Computed values

According to r²SCAN, cubic Ir7Si6Ti4 (space group Im-3m) has a V/N of 14.4 Å3/atom.